DFT results

| Formula | Symmetry | Case | Method | Remark | Result |
|---|---|---|---|---|---|
| half-Heusler AsIrTi | - | at 2 GPa | vdW-DF-C09 | without LO-TO splitting | highest optical phonon frequency at Γ 258 cm⁻¹ |
| KGaH2 | Cmcm | - | SG4 | doubtful | average ε∞ 6.474; long-wavelength refractive index n∞ averaged over polarisation directions 2.545 |
| CaO6PbSnSr | Pc, #7 | - | GAM | doubtful | harmonic average of the effective mass of holes over crystal directions 3.886 mₑ |
| ZnSnF6 (zinc hexafluorostannate) | R-3, #148 | +1.5% biaxial strain in the (0001) plane | GGA-PBEsol | - | lowest zone-centre optic mode frequency (negative when imaginary) 95.69 cm⁻¹; average ε∞ 2.371; long-wavelength refractive index n∞ averaged over polarisation directions 1.540; birefringence Δn (ne − no) 0.009 |
| MnV2 | I4/mmm, #139 | -0.5% biaxial strain in the (110) plane | r²SCAN | without LO-TO splitting | highest optical phonon frequency at Γ 373 cm⁻¹ |
| In2MgN4Sn | I-42m, #121 | - | HSE12s | without LO-TO splitting | highest optical phonon frequency at Γ 667 cm⁻¹ |
| ScZrIn | P63/mmc | - | r²SCAN | - | unit cell dimension a 5.037 angstrom; length of lattice vector c 6.157 angstrom; theoretical density 6.162 g/cm3; average nearest-neighbor distance ⟨dNN⟩ 2.965 angstrom |
| H5IrSr2 | I4mm, #107 | +2.4% uniaxial strain along [001] | HSE | - | computed band gap 1.2 eV |
| MgO6SiY2 | R-3, #148 | - | GGA-PBEsol | - | elastic stiffness c44 56.77 GPa; ν (Hill average) 0.314; polycrystalline longitudinal sound velocity 7.163 km/s; shear sound speed (polycrystalline) 3.731 km/s; Debye temperature from elastic constants 572.9 K |
| C6Nb3Ta2V | P3m1, #156 | - | optB88-vdW | - | D(E) averaged from about 0.4 eV below to about 0.4 eV above EF 0.397 states/eV per atom |
| ordered Hf0.5Zr0.5Ni2B2 | Cmmm, #65 | +2.4% shear strain between [001] and [010] | r²SCAN | - | lowest zone-centre optic mode frequency (negative when imaginary) 145.6 cm⁻¹ |
| CdMgSeTe | I212121 | - | r2SCAN+D3(BJ)-ATM | - | electron effective mass 0.18 mₑ |